Simulation summary

1. Ti3Se2Te4 [#156]: PBE+D3(BJ) lattice constant a 3.622 Å, lattice constant c 18.75 Å, density 6.329 g/cm³, mean distance to the nearest neighbour 2.655 Å
2. InGa2PAs2 [P3m1], +2% uniaxial strain along [11-20]: DFT-PBE volume 24.9 Å³/atom